{"formula": "O vacancy near the interface of the (001) face of monoclinic HfO2 on amorphous SiO2", "case": "3.5 Å into monoclinic HfO2 from interface 2, site bonded to 3 Hf", "xc": "HSE06", "remark": "one site in one model; the defect moves or rebonds away from this site; a nearby site is lower; a lower state of another sort isn't counted; this method missed its lab check", "+2/+1 transition energy with respect to the valence-band top of monoclinic HfO2 [eV]": 3.99, "E_C(m-HfO2) − E(+2/+1) [eV]": 1.69, "E(+2/+1) − E_V, with E_V of amorphous SiO2 [eV]": 4.59, "trap level (+2/+1) below E_C of a-SiO2 [eV]": 2.88}